At the r2SCAN+rVV10 level, Be₂S₅ScSm in P-4m2, no. 115 shows a volume of 18.4 Å³ per atom.